{"compound": "HgGa3", "space_group": "P63/mmc", "method": "SevenNet-0 (machine-learned potential)", "remark": "doubtful: it relaxed to a cell whose proportions differ from the given one's by over 8%", "heat of formation [eV/atom]": 0.1}
{"compound": "InGaN2", "space_group": "Cm", "method": "r2SCAN meta-GGA", "heat of formation [eV/atom]": -0.3}
{"compound": "AuScBr4", "space_group": "C2/m", "method": "DFT (PBE)", "remark": "doubtful: it includes the strain energy of another functional's geometry", "heat of formation [eV/atom]": -1.2}
{"compound": "Cu3Co2Ni", "space_group": "P4/mmm", "method": "SevenNet-l3i5 (machine-learned potential)", "heat of formation [eV/atom]": 0.1}
{"compound": "ZnSnN2", "space_group": "P-6m2", "method": "optB88-vdW", "remark": "doubtful: it includes the strain energy of another functional's geometry", "heat of formation [eV/atom]": 0.7}
{"compound": "α-Ga2O3", "method": "r2SCAN meta-GGA", "remark": "doubtful: it includes the strain energy of another functional's geometry", "heat of formation [eV/atom]": -2.1, "lab value": "Ga2O3 (monoclinic, C2/m): formation enthalpy -1089.1 kJ/mol (298 K)"}
{"compound": "RbLiTa2O6", "space_group": "Amm2", "method": "MACE-MPA-0 (machine-learned potential)", "heat of formation [eV/atom]": -2.7}
{"compound": "Al3PAs2", "space_group": "Imm2", "method": "r2SCAN meta-GGA", "heat of formation [eV/atom]": -0.7}
{"compound": "high quartz (SiO2)", "method": "r2SCAN meta-GGA", "heat of formation [eV/atom]": -3.0, "lab value": "SiO2 (α-quartz, P3121): formation enthalpy -217.5 kcal/mol (rotating-bomb calorimetry)"}
{"compound": "Sr2SmIn", "space_group": "Fm-3m", "method": "PET-OMat-S (machine-learned potential)", "heat of formation [eV/atom]": 0.0}
{"compound": "Bi2GaInO6", "space_group": "P-6m2", "method": "DFT (PBE)", "remark": "doubtful: it includes the strain energy of another functional's geometry", "heat of formation [eV/atom]": -1.3}
{"compound": "GeSn4C", "space_group": "P3m1", "method": "LAK", "heat of formation [eV/atom]": 0.6}
{"compound": "ZrPtSe4", "space_group": "P2/m", "method": "PBE+D3(BJ)", "heat of formation [eV/atom]": -0.8}
{"compound": "ScAlBN3", "space_group": "P3m1", "method": "DFT (PBEsol)", "heat of formation [eV/atom]": -1.0}
{"compound": "YAlO3", "space_group": "R32", "method": "DFT (PBEsol)", "heat of formation [eV/atom]": -3.2, "lab value": "YAlO3 (perovskite, Pnma): formation enthalpy -1813.4 kJ/mol (298 K)"}
{"compound": "CsNi2F6", "space_group": "Fd-3m", "method": "PBE+U", "heat of formation [eV/atom]": -2.4}
{"compound": "GeSO3", "space_group": "P21/m", "method": "DFT (PBEsol)", "heat of formation [eV/atom]": -1.2}
{"compound": "YAlN2", "space_group": "I41/amd", "method": "DFT (PBE)", "heat of formation [eV/atom]": -1.2}
{"compound": "NbWS4", "system": "2D sheet", "method": "DFT (PBE)", "heat of formation [eV/atom]": -1.0}
{"compound": "Sc2GaAlO6", "space_group": "Cm", "method": "MACE-MPA-0 (machine-learned potential)", "heat of formation [eV/atom]": -3.1}
{"compound": "fluorite ThO2", "method": "DFT-LDA", "heat of formation [eV/atom]": -4.3, "lab value": "formation enthalpy -4.2369 eV/atom (fluorite, 298 K, combustion calorimetry)"}
{"compound": "NbMnSi", "space_group": "P-62m", "method": "DFT (PBEsol)", "heat of formation [eV/atom]": -0.6}
{"compound": "IrCoNiPdSi8", "space_group": "R3m", "method": "DFT (PBE)", "heat of formation [eV/atom]": -0.4}
{"compound": "AuBiP2O7", "space_group": "C2", "method": "DFT (PBEsol)", "heat of formation [eV/atom]": -1.7}
{"compound": "4H-ZnS", "method": "LAK", "remark": "doubtful: it includes the strain energy of another functional's geometry", "heat of formation [eV/atom]": -1.1, "lab value": "ZnS (zincblende, F-43m): formation enthalpy -206 kJ/mol, or -1.068 eV/atom (298.15 K)"}
{"compound": "Mg2Zn3O5", "space_group": "Cm", "method": "SevenNet-l3i5 (machine-learned potential)", "heat of formation [eV/atom]": -1.9}
{"compound": "Ag4CuNiSn2", "space_group": "Pm", "method": "DFT-LDA", "remark": "doubtful: it includes the strain energy of another functional's geometry", "heat of formation [eV/atom]": 0.1}
{"compound": "Ba2ZrSnO6", "space_group": "P4/mmm", "method": "DFT (PBEsol)", "remark": "doubtful: it includes the strain energy of another functional's geometry", "heat of formation [eV/atom]": -2.9}
{"compound": "InAl2As3", "space_group": "C222", "method": "MACE-MPA-0+D3(BJ) (machine-learned potential)", "heat of formation [eV/atom]": -0.3}
{"compound": "K2AgF4", "space_group": "Cmmm", "method": "rev-vdW-DF2", "remark": "doubtful: it includes the strain energy of another functional's geometry", "heat of formation [eV/atom]": -2.0}
{"compound": "Pt2CoIrSi8", "space_group": "R3m", "method": "DFT (PBEsol)", "heat of formation [eV/atom]": -0.5}
{"compound": "Dy3CoBi5", "space_group": "P63/mcm", "method": "DFT (PBE)", "heat of formation [eV/atom]": -0.4}